MgCaP2Se6 (space group No. 146) was studied in HSE06+D3, where its calculated least direct gap equals 3.08 eV, its calculated band gap with spin-orbit coupling equals 3.03 eV, its density equals 4.17 g/cm³ and its energy above competing phases equals 36 meV/atom.
Within G0W0@r2SCAN, LaPO4 (lanthanum phosphate) (space group No. 14) (start: r²SCAN) is found to have a least direct gap by G0W0 from r2SCAN of 9.22 eV and an excess of the least direct gap over the band gap by G0W0 from r2SCAN of 0.12 eV. As measured, LaPO4 (P21/c) has a band gap of 8.7 eV.
Within r2SCAN+rVV10, Sr3Te4 (space group No. 12) is found to have a formation energy of -1.52 eV per atom.
CuSbAs2 (space group No. 14) (slab: large) was studied in r²SCAN (remark: +0.27 eV and −0.29 eV on other faces), where its adsorption energy of H by r2SCAN equals -0.49 eV.
SnC6P2H18Cl4 (space group No. 14) was studied in r²SCAN, where its density equals 1.77 g/cm³, its energy above competing phases equals -4 meV/atom and its cohesive energy equals 3.73 eV/atom.
The (101) surface of CaZr2N3 (space group Pnma) was studied in r²SCAN, where its work function equals 1.47 eV.
Ga2Co3Ta (space group No. 164) was studied in r²SCAN, where its formation energy equals -0.28 eV per atom.
Within HSE06 with spin-orbit coupling, Sb2AsS2 (space group No. 12) is found to have an excess of the least direct gap over the band gap by HSE06 with spin-orbit coupling of 0.13 eV and a narrowing of HSE06's band gap by spin-orbit coupling of 0.05 eV.
La2SrO4 (space group No. 227) was studied in r²SCAN, where its volume equals 19.6 Å³ per atom.
Within r²SCAN, SnNiCoSc (space group No. 216) is found to have a formation energy of -0.47 eV per atom.
Within r2SCANh, fergusonite YNbO4 (space group C2/c) is found to have a calculated band gap of 5.04 eV. Experiment gives YNbO4 (C2/c) a band gap of 4.1 eV.
Within r²SCAN, a neutral Fe vacancy in L10 FePd (space group P4/mmm) (Fe-rich) is found to have a formation energy of 1.34 eV.
Within r²SCAN, the (1-10) surface of V2Mo13 (space group P-1) is found to have a work function of 4.01 eV.
Within r2SCAN+rVV10, Ba3OTe2 (space group Pnma) is found to have a volume of 36.3 Å³ per atom.
Within HSE, Cd4SiS6 (space group No. 9) is found to have a calculated least direct gap of 2.58 eV and a calculated band gap with spin-orbit coupling of 2.58 eV. As measured, Cd4SiS6 (Cc) has a band gap of 2.75 eV (monoclinic).
GaAlP2O8 (space group No. 154) was studied in r²SCAN, where its magnetic moment equals 0.00 μB per atom.
Within r²SCAN, ZnAc (space group No. 221) is found to have a magnetic moment of 0.00 μB per atom.
The (10-12) surface of La3Al4Si6 (space group P-3m1) was studied in r²SCAN, where its work function equals 3.56 eV.
Within r2SCAN+U, the (10-17) face of MnCa4O5 (space group No. 166) is found to have a surface energy of 0.94 J/m².
MgAuZn2 (space group Fm-3m) was studied in r²SCAN, where its volume equals 15.7 Å³ per atom.
Within HSE06+D3, InCdSbTe (space group No. 160) is found to have a calculated band gap of 1.00 eV.
Within r2SCAN+U+rVV10, Ni4LaSb3O12 (space group No. 1) is found to have a bulk modulus of 131 GPa.
Within r2SCAN, against HSE06's band edges, a Co_i center in 2H-silicon carbide is found to have a defect's donor level, below the conduction-band bottom of 1.04 eV, a defect's acceptor level, above the valence-band top of 2.27 eV and a defect's deepest level, from the nearer band edge of 1.04 eV.
Within r2SCAN+rVV10, KInCr2O8 (space group R-3) is found to have a formation energy of -1.97 eV per atom.